Computed values

According to LC-ωPBE + transition-state theory with a kT/h prefactor, a near-interface Ge dangling bond with three Ge back-bonds at GeO2/Ge(001) (1.5 Å into the Ge from interface 2, total charge 0, reaction: Ge• + H2O → Ge-OH + H) (remark: one path at one site in one model; more than one step, with one saddle converged; not checked against measurements) has a log10 of the zero-point-corrected forward rate per second (at 125 °C) of -2.5 and a log10 of the zero-point-corrected forward rate per second (at 400 °C) of 4.0. According to r2SCAN + transition-state theory with a kT/h prefactor, a Ga dangling bond (backed by two As and one O) near the interface of Al2O3 on cation-terminated In0.5Ga0.5As(001) (0.5 Å into the In0.5Ga0.5As from interface 2, the lower cation-terminated (001) face of In0.5Ga0.5As against Al2O3, total charge -1, reaction: Ga-H → H in one of that atom's back bonds) (remark: one path at one site in one model; the bonds that change differ from those named; not checked against measurements) has a log10 of the zero-point-corrected forward rate per second (at 125 °C) of -2.0, a log10 of the zero-point-corrected forward rate per second (at 400 °C) of 4.3, a log10 of the zero-point-corrected reverse rate per second (at 125 °C) of 8.7 and a log10 of the zero-point-corrected reverse rate per second (at 400 °C) of 10.6. At the r2SCAN+rVV10 + transition-state theory with a kT/h prefactor level, the •Si≡O3 defect near the interface of SiO2 on Si-strained Si0.75Ge0.25(110) (4.3 Å into the amorphous SiO2 from interface 2, total charge 0, reaction: Si-Cl + H2O → Si-OH + HCl) (remark: one path at one site in one model; an end point may not be fully relaxed; not checked against measurements) shows a log10 of the zero-point-corrected forward rate per second (at 125 °C) of 0.8, a log10 of the zero-point-corrected forward rate per second (at 400 °C) of 6.0, a log10 of the zero-point-corrected reverse rate per second (at 125 °C) of 5.5 and a log10 of the zero-point-corrected reverse rate per second (at 400 °C) of 8.7. At the HISS + transition-state theory with a kT/h prefactor level, an O vacancy near the interface of amorphous HfO2 on amorphous SiO2 (0.3 Å into the amorphous SiO2 from interface 2, total charge +1, reaction: H in the O vacancy → the vacancy + H on a nearby anion) (remark: one path at one site in one model; not checked against measurements) shows a log10 of the zero-point-corrected forward rate per second (at 125 °C) of -18.8 and a log10 of the zero-point-corrected forward rate per second (at 400 °C) of -5.6. At the r2SCAN+rVV10 + transition-state theory with a kT/h prefactor level, a near-interface Si dangling bond with three Si back-bonds at HfO2/Si(001) (0.7 Å into the Si from interface 2, the lower (001) face of Si against HfO2, total charge 0, reaction: Si-H + NH3 → Si-NH2 + H2) (remark: one path at one site in one model; an end point may not be fully relaxed; more than one step, with one saddle converged; not checked against measurements) shows a log10 of the zero-point-corrected forward rate per second (at 125 °C) of -0.9 and a log10 of the zero-point-corrected forward rate per second (at 400 °C) of 5.0. At the r2SCAN + transition-state theory with a kT/h prefactor level, a regular O atom near the interface of SiO2 on Si(110) (0.7 Å into the amorphous SiO2 from interface 1, total charge +1, reaction: H in a bond of the channel → H on the interface's O) (remark: one path at one site in one model; the reactants have a lower arrangement; not checked against measurements) shows a log10 of the zero-point-corrected forward rate per second (at 125 °C) of -3.0 and a log10 of the zero-point-corrected forward rate per second (at 400 °C) of 3.7. At the r2SCAN+rVV10 + transition-state theory with a kT/h prefactor level, an N dangling bond (backed by three Ga) near the interface of Al2SiO5 on GaN(0001) (1.1 Å into the GaN from interface 2, the N face, (000-1), of GaN against Al2SiO5, total charge 0, reaction: N-H + H′2 → N-H′ + HH′) (remark: one path at one site in one model; not checked against measurements) shows a log10 of the zero-point-corrected forward rate per second (at 125 °C) of -4.9, a log10 of the zero-point-corrected forward rate per second (at 400 °C) of 2.6, a log10 of the zero-point-corrected reverse rate per second (at 125 °C) of -4.9 and a log10 of the zero-point-corrected reverse rate per second (at 400 °C) of 2.6. At the HSE06 + transition-state theory with a kT/h prefactor level, a regular O atom near the interface of amorphous SiO2 on rutile SnO2(101) (1.9 Å into the amorphous SiO2 from interface 1, total charge +1, reaction: O-H → H on another O, sought towards the channel's middle) (remark: one path at one site in one model; a route with other bond changes is lower; not checked against measurements) shows a log10 of the zero-point-corrected forward rate per second (at 125 °C) of 0.8, a log10 of the zero-point-corrected forward rate per second (at 400 °C) of 6.0, a log10 of the zero-point-corrected reverse rate per second (at 125 °C) of 10.5 and a log10 of the zero-point-corrected reverse rate per second (at 400 °C) of 11.7. According to r2SCAN + transition-state theory with a kT/h prefactor, a regular Si-O bond near the interface of SiO2-covered polar Al0.25Ga0.75N faces (1.4 Å into the amorphous SiO2 from interface 2, the N face, (000-1), of Al0.25Ga0.75N against SiO2, total charge 0, reaction: Si-O + H2 → Si-H + H-O) (remark: one path at one site in one model; the bonds that change differ from those named; the reactants have a lower arrangement; not checked against measurements) has a log10 of the zero-point-corrected forward rate per second (at 125 °C) of -25.5 and a log10 of the zero-point-corrected forward rate per second (at 400 °C) of -9.6. According to r2SCAN + transition-state theory with a kT/h prefactor, a regular As-As bond near the interface of Al2O3 on As-terminated GaAs(001) (1.5 Å into the GaAs from interface 2, the lower As-terminated (001) face of GaAs against Al2O3, total charge 0, reaction: among the atoms of As-As + H2, a step that breaks As-As, As-H, As-H, O-Al and Al-H and forms As-H, As-H and As-H) (remark: one path at one site in one model; a more direct path may be much lower; more than one step, with one saddle converged; r2SCAN's zero-point terms may not suit the hybrids; not checked against measurements) has a log10 of the zero-point-corrected forward rate per second (at 125 °C) of 1.7, a log10 of the zero-point-corrected forward rate per second (at 400 °C) of 6.5, a log10 of the zero-point-corrected reverse rate per second (at 125 °C) of -2.4 and a log10 of the zero-point-corrected reverse rate per second (at 400 °C) of 4.1. According to RPBE + transition-state theory with a kT/h prefactor, a Si dangling bond (backed by three Si) near the interface of HfSiO4 on Si(001) (0.6 Å into the Si from interface 1, the upper (001) face of Si against HfSiO4, total charge 0, reaction: Si-H + H2O → Si-OH + H2) (remark: one path at one site in one model; not checked against measurements) has a log10 of the zero-point-corrected forward rate per second (at 125 °C) of -8.7, a log10 of the zero-point-corrected forward rate per second (at 400 °C) of 0.4, a log10 of the zero-point-corrected reverse rate per second (at 125 °C) of -3.5 and a log10 of the zero-point-corrected reverse rate per second (at 400 °C) of 3.4. According to HISS + transition-state theory with a kT/h prefactor, an N(Al)3 dangling-bond defect near the Al0.25Ga0.75N(0001)/Al2O3 interface (1.1 Å into the Al0.25Ga0.75N from interface 2, the N face, (000-1), of Al0.25Ga0.75N against Al2O3, total charge 0, reaction: N-H → bare N + H on a nearby anion) (remark: one path at one site in one model; not checked against measurements) has a log10 of the zero-point-corrected forward rate per second (at 125 °C) of -7.8, a log10 of the zero-point-corrected forward rate per second (at 400 °C) of 0.9, a log10 of the zero-point-corrected reverse rate per second (at 125 °C) of 8.5 and a log10 of the zero-point-corrected reverse rate per second (at 400 °C) of 10.5. According to HISS + transition-state theory with a kT/h prefactor, V_O near the amorphous-Al2O3/ZnO(11-20) interface (1.7 Å into the amorphous Al2O3 from interface 1, total charge +2, reaction: H in the O vacancy + H on a nearby anion → the vacancy + H2) (remark: one path at one site in one model; not checked against measurements) has a log10 of the zero-point-corrected forward rate per second (at 125 °C) of 7.2, a log10 of the zero-point-corrected forward rate per second (at 400 °C) of 9.8, a log10 of the zero-point-corrected reverse rate per second (at 125 °C) of 6.4 and a log10 of the zero-point-corrected reverse rate per second (at 400 °C) of 9.3.